Formula & System & Method & Remark & Result \\
\hline
amorphous-phase SiO2 & one Ar atom & r2SCAN+rVV10 & a learned potential made the glass & activation energy for permeation, from the gas phase to the top of the easiest path through the glass (median of 5 cells) 1.15 eV; zero-point-corrected permeation barrier (maximum along the most favorable pathway through the glass, referenced to the isolated gas-phase species, median of 5 simulation cells) 1.18 eV; activation energy for diffusion, from the most stable site to the top of the easiest path through the glass (median of 5 cells) 1.37 eV; migration energy Em including zero-point energy (highest point of the easiest path across the glass, relative to the most stable site, 5-cell median) 1.39 eV \\
p-OSG (SiCOH) with 2 CH3 per 3 Si (cell composition Si27C18O45H54) & one Kr atom, at the bottleneck of one simulation cell, centered 2.64 Å from the nearest atom of the unperturbed glass, shortest guest–host contact Kr···H 2.87 Å & r2SCAN on r2SCAN+rVV10 geometries & not checked against measurements; the glass is a bond-switching model; a lower path may be missing; the top is approximate, as no saddle converged & percolation barrier for permeation through the glass, measured from the free gas 0.00 eV; overall diffusion barrier along the optimal minimum-energy path (MEP) through the glass, referenced to the lowest-energy site 0.07 eV \\